Simulation summary

amorphous SiO2 surface bearing 4.1 OH groups per nm², reaction [C8H18O3P]* + Ru(tmm)(CO)3 → [C8H18O3P]Ru(tmm)(CO)2* + CO (Ru(tmm)(CO)3 = tricarbonyl(trimethylenemethane)ruthenium) at a full inhibitor layer of octylphosphonic acid (bound by OctPO3H2 + OH* → PC8H18O3* + H2O; 4.1 per nm²), 1.45 nm² surface unit cell, gas-phase pressure of 10 Pa / transition-state theory on ωB97M-V//r2SCAN+rVV10 (remark: not checked against measurements; from a constrained structure, not a true saddle; one patch of a glass that a learned potential made; the final products' energy is unknown; the slab has a lower form; with estimated vibrations) / log10 of the net rate per site in s⁻¹, ignoring competing reactions (150 °C) -47.0 / log10 of the net rate per site in s⁻¹, ignoring competing reactions (250 °C) -38.3 / log10 of the net rate per site in s⁻¹, ignoring competing reactions (350 °C) -32.4
clean (010) surface of orthorhombic NiSi (Pnma, b < a and b < c), reaction [C6H5N]H* + Ru(EtCp)2 → [C6H5N]Ru(EtCp)* + EtCpH (Ru(EtCp)2 = bis(ethylcyclopentadienyl)ruthenium) at a full inhibitor layer of aniline (bound by aniline → C6H6N* + H*; 2.7 per nm²), less one molecule per cell,, 1.13 nm² surface unit cell, gas-phase pressure of 10 Pa / transition-state theory on optB88-vdW//r2SCAN+rVV10 (remark: not checked against measurements; crowded by its periodic images; from a constrained structure, not a true saddle; the final products' energy is unknown; the slab has a lower form; with estimated vibrations) / log10 of the net rate per site in s⁻¹, ignoring competing reactions (150 °C) -34.0 / log10 of the net rate per site in s⁻¹, ignoring competing reactions (250 °C) -25.9 / log10 of the net rate per site in s⁻¹, ignoring competing reactions (350 °C) -21.9